Calculated properties

According to r2SCAN+rVV10, Cs2KAg2Br7 (space group I4/mmm) has an Ag 4d partial density of states at the Fermi level per eV per Ag atom of 0.29 and a Br 4p partial density of states at the Fermi level per eV per Br atom of 0.22. At the r2SCAN level, Pt5 Rh5 V2 (space group #12) shows a V 3d partial density of states at the Fermi level per eV per V atom of 0.94, a Rh 4d partial density of states at the Fermi level per eV per Rh atom of 1.03 and a Pt 5d partial density of states at the Fermi level per eV per Pt atom of 0.56. At the r2SCAN level, La1 Mg1 Ru1 (space group #12) shows a La 5d partial density of states at the Fermi level per eV per La atom of 0.45, a La 4f partial density of states at the Fermi level per eV per La atom of 0.068 and a Ru 4d partial density of states at the Fermi level per eV per Ru atom of 0.44. According to r2SCAN, VPt4 (space group I4/m) has a V 3d partial density of states at the Fermi level per eV per V atom of 1.43 and a Pt 5d partial density of states at the Fermi level per eV per Pt atom of 0.88. According to r2SCAN, Hf3 Ni2 Rh1 (space group #65) has a Hf 5d partial density of states at the Fermi level per eV per Hf atom of 0.68, a Ni 3d partial density of states at the Fermi level per eV per Ni atom of 0.41 and a Rh 4d partial density of states at the Fermi level per eV per Rh atom of 0.39. At the r2SCAN level, Li1 Ni3 Si1 (space group #63) shows a Ni 3d partial density of states at the Fermi level per eV per Ni atom of 0.74 and a Si 3p partial density of states at the Fermi level per eV per Si atom of 0.39. At the r2SCAN level, Ag2 Ca1 Ge1 (space group #8) shows a Ca 3d partial density of states at the Fermi level per eV per Ca atom of 0.35, an Ag 4d partial density of states at the Fermi level per eV per Ag atom of 0.041, a Ge 4s partial density of states at the Fermi level per eV per Ge atom of 0.034 and a Ge 4p partial density of states at the Fermi level per eV per Ge atom of 0.43. According to r2SCAN, Ga3 Hf2 N3 V4 (space group #15) has a Hf 5d partial density of states at the Fermi level per eV per Hf atom of 0.32, a V 3d partial density of states at the Fermi level per eV per V atom of 0.89, a Ga 4s partial density of states at the Fermi level per eV per Ga atom of 0.026, a Ga 4p partial density of states at the Fermi level per eV per Ga atom of 0.11 and a N 2p partial density of states at the Fermi level per eV per N atom of 0.073. According to r2SCAN, As1 Sc8 Si3 Te4 (space group #166) has a Sc 3d partial density of states at the Fermi level per eV per Sc atom of 0.34, a Si 3p partial density of states at the Fermi level per eV per Si atom of 0.082, an As 4s partial density of states at the Fermi level per eV per As atom of 0.001, an As 4p partial density of states at the Fermi level per eV per As atom of 0.033, a Te 5s partial density of states at the Fermi level per eV per Te atom of 0.001 and a Te 5p partial density of states at the Fermi level per eV per Te atom of 0.056. At the r2SCAN level, Ga8 Ni1 Sc2 (space group #123) shows a Sc 3d partial density of states at the Fermi level per eV per Sc atom of 0.41, a Ni 3d partial density of states at the Fermi level per eV per Ni atom of 0.30, a Ga 4s partial density of states at the Fermi level per eV per Ga atom of 0.072 and a Ga 4p partial density of states at the Fermi level per eV per Ga atom of 0.17. According to r2SCAN, Cr2 Mn1 V8 (space group #12) has a V 3d partial density of states at the Fermi level per eV per V atom of 0.80, a Cr 3d partial density of states at the Fermi level per eV per Cr atom of 0.62 and a Mn 3d partial density of states at the Fermi level per eV per Mn atom of 0.46. At the r2SCAN level, Ca2 Cu1 Rh3 Sn4 (space group #115) shows a Ca 3d partial density of states at the Fermi level per eV per Ca atom of 0.41, a Rh 4d partial density of states at the Fermi level per eV per Rh atom of 0.63, a Cu 3d partial density of states at the Fermi level per eV per Cu atom of 0.11, a Sn 5s partial density of states at the Fermi level per eV per Sn atom of 0.053 and a Sn 5p partial density of states at the Fermi level per eV per Sn atom of 0.49. According to r2SCAN, Ag1 Au2 (space group #62) has an Ag 4d partial density of states at the Fermi level per eV per Ag atom of 0.046 and an Au 5d partial density of states at the Fermi level per eV per Au atom of 0.076. According to r2SCAN, Ca6 Mg5 Sr1 (space group #65) has a Sr 4d partial density of states at the Fermi level per eV per Sr atom of 0.95 and a Ca 3d partial density of states at the Fermi level per eV per Ca atom of 0.81. According to r2SCAN, In6 O12 Sb1 (space group #148) has an In 5s partial density of states at the Fermi level per eV per In atom of 0.004, an In 5p partial density of states at the Fermi level per eV per In atom of 0.005, a Sb 5s partial density of states at the Fermi level per eV per Sb atom of 0.00, a Sb 5p partial density of states at the Fermi level per eV per Sb atom of 0.002 and an O 2p partial density of states at the Fermi level per eV per O atom of 0.62. At the r2SCAN level, Co7 Ga2 Y3 (space group #166) shows an Y 4d partial density of states at the Fermi level per eV per Y atom of 0.39, a Co 3d partial density of states at the Fermi level per eV per Co atom of 0.70, a Ga 4s partial density of states at the Fermi level per eV per Ga atom of 0.016 and a Ga 4p partial density of states at the Fermi level per eV per Ga atom of 0.19.